DFT results

Within ωB97X-D3(BJ), gaseous LaH(OEt)2⁻ (doublet, anion of: diethoxohydridolanthanum) is found to have a La-H distance (center to ligand) of 2.237 Å, a La-O distance (center to ligand) of 2.210 Å, a H-La-O angle of 107 degrees and a O-La-O angle of 108 degrees.